{"compound": "interstitial H in amorphous In-Sn-Zn oxide (In:Sn:Zn = 3:1:2)", "system": "Fermi level at the conduction band minimum, against ½H2", "method": "r²SCAN", "remark": "a learned potential made the glass; not checked against measurements", "std. dev. over samples of E_f at the most stable site, charge +1 [eV]": 0.12, "std. dev. over samples of E_form at the lowest-energy site (charge -1, hydride sites only at charge -1) [eV]": 0.08}
{"compound": "hydrogen interstitial (H_i) in a-In-Sn-Zn-O with In:Sn:Zn = 4:1:1", "system": "Fermi level at the conduction band minimum, against ½H2", "method": "HSE06 (relaxed in HSE06)", "remark": "a learned potential made the glass; not checked against measurements", "std. dev. over samples of E_f at the most stable site, charge +1 [eV]": 0.13, "std. dev. over samples of E_form at the lowest-energy site (charge -1, hydride sites only at charge -1) [eV]": 0.19}
{"compound": "O-site vacancy in an amorphous InGaZnO₄ model cooled at 270 K/ps", "system": "Fermi level at the conduction band minimum, against ½O2", "method": "HISS", "remark": "a learned potential made the glass; not checked against measurements", "std. dev. over samples of E_f at the most stable site, charge +2 [eV]": 0.27}